RPBE//r²SCAN+rVV10 predicts that the reaction Si2H6(g) → SiH3* + SiH3* (dissociative adsorption) at two neighbouring rebonded atoms at a step's foot (bare Ge and bare Ge) on otherwise H-covered Si(001)-2×1 with rebonded SB steps (4.73 nm² cell) (remark: not checked against measurements) has an adsorption energy before reaction (negative if bound) of 0.08 eV and a reaction energy (from the separated reactants to the product) of -1.62 eV.

HSE06-D3(BJ)//r²SCAN+rVV10 with a ωB97M-V cluster correction predicts that the etch step (*O)SiF3 + HF(g) → *OH + SiF4(g) (HF breaking the last Si-O back bond) on α-cristobalite SiO2(101) with 4.9 single silanols per nm² (1.63 nm² cell) (remark: not checked against measurements) has an adsorption energy before reaction (negative if bound) of -0.57 eV, a reaction energy (from the separated reactants to the separated products) of 0.04 eV, a reaction energy (from the separated reactants to the adsorbed products, before desorption) of -0.31 eV and a desorption energy of the gaseous product of 0.35 eV.

RPBE//r²SCAN+rVV10 predicts that the reaction SiH3CH3(g) + H* → SiH2CH3* + H2(g) (exchange with a surface group; the molecule's Si atom gives one of its own H atoms to the leaving group, and takes the surface's) at a surface Si atom on H-covered Si(110) (1.25 nm² cell) (remark: not checked against measurements) has an adsorption energy before reaction (negative if bound) of 0.10 eV, a reaction energy (from the separated reactants to the separated products) of 0.34 eV, a reaction energy (from the separated reactants to the adsorbed products, before desorption) of 0.35 eV and a desorption energy of the gaseous product of -0.01 eV.

RPBE//r²SCAN+rVV10 predicts that the reaction N-SiHCl2* + NH3 → N-SiHCl(NH2)* + HCl (co-reactant's ligand exchange; following N-H* + SiHCl3 → N-SiHCl2* + HCl; the grafted Si is bonded to one NH of the surface) on β-Si3N4(0001) with 6.0 NH2 and 6.0 NH per nm² (1.50 nm² cell) (remark: not checked against measurements) has an adsorption energy before reaction (negative if bound) of 0.26 eV, a reaction energy (from the separated reactants to the separated products) of 0.52 eV, a reaction energy (from the separated reactants to the separated products, at the best site found) of 0.46 eV, a reaction energy (from the separated reactants to the adsorbed products, before desorption) of 0.36 eV and a desorption energy of the gaseous product of 0.16 eV.

ωB97M-V//r²SCAN+rVV10 predicts that the reaction O-H* + MoO2Cl2 → O-MoO2Cl* + HCl (first ligand exchange) on anatase TiO2(001) surface hydroxylated with 4.7 singly coordinated (terminal) OH per nm² (surface cell area 1.28 nm²) (remark: not checked against measurements; a more strongly bound state lies off this path) has an adsorption energy before reaction (negative if bound) of -0.88 eV.

rev-vdW-DF2//r²SCAN+rVV10 predicts that the reaction SiH4(g) + Cl* → H* + SiH3Cl(g) (exchange with a surface group; the two bonds swap partners) at a surface Ge atom on Ge(110)-Cl surface (surface cell area 1.36 nm²) (remark: not checked against measurements; includes the strain of a crowded layer) has an adsorption energy before reaction (negative if bound) of -0.27 eV, a reaction energy (from the separated reactants to the separated products) of -0.64 eV, a reaction energy (from the separated reactants to the adsorbed products, before desorption) of -0.89 eV and a desorption energy of the gaseous product of 0.25 eV.